Calculated properties

According to DFT-PBE, Cl3NbRb in P6_3/mmc has a mass per unit volume of 3.44 g/cc, an energy relative to competing phases of 187 meV per atom and an E_coh of 3.81 eV/atom.
At the r²SCAN+rVV10 level, I4Na2Pb in C2/m shows a V/N of 37.7 Å3/atom.
At the r²SCAN+rVV10 level, BaCuFSe in P4/nmm shows a V/N of 20.1 Å3/atom.
At the r²SCAN+rVV10 level, CsS3Ta in Pna2_1 shows a heat of formation of -1.37 eV/atom.
At the DFT-r2SCAN level, Pd5Th3 in P-62m shows a mass per unit volume of 11.65 g/cc, an energy relative to competing phases of -9 meV per atom, an E_coh of 5.68 eV/atom and a DOS at the Fermi level of 0.54 per eV per atom.
According to DFT (LDA), HfOsP in Pnma has a mass per unit volume of 15.16 g/cc and a DOS at the Fermi level of 0.52 per eV per atom.
According to DFT-r2SCAN, Ca2N5U2 in Cmcm has a heat of formation of -1.42 eV/atom.
At the DFT-r2SCAN level, AlBaFeTe4 in Imm2 shows a mass per unit volume of 5.13 g/cc, an energy relative to competing phases of 201 meV per atom and an E_coh of 3.45 eV/atom.
At the r²SCAN+rVV10 level, AgLaMgP2 in P3m1 shows a mass per unit volume of 5.05 g/cc, an energy relative to competing phases of -26 meV per atom and an E_coh of 4.30 eV/atom.
At the DFT-r2SCAN level, AlAu2Ca in P6_3/mmc shows a mass per unit volume of 9.18 g/cc, an energy relative to competing phases of 12 meV per atom, an E_coh of 3.84 eV/atom and a DOS at the Fermi level of 0.35 per eV per atom.
According to DFT-r2SCAN, TlFe(SeO4)2 in P-3m1 has a V/N of 16.5 Å3/atom.
According to DFT-r2SCAN, sudburyite (palladium antimonide) has a bulk elastic modulus of 115 GPa.
According to r²SCAN+rVV10, Mg2Mn5Na5O14 in Cmcm has a heat of formation of -2.24 eV/atom.
At the DFT-PBE level, CaBe2Ge2-type Ir2Si2Y shows a total magnetic moment per atom of 0.00 Bohr magnetons per atom.
According to PBEsol, Reuss's bound at 300 K, KNO in P2_1/c has a bulk modulus in the Reuss approximation at room temperature calculated with the PBEsol functional of 25.7 GPa.
At the DFT-r2SCAN level, Lu3Os in Pnma shows a mass per unit volume of 12.20 g/cc, an energy relative to competing phases of -26 meV per atom, an E_coh of 5.59 eV/atom and a DOS at the Fermi level of 0.61 per eV per atom.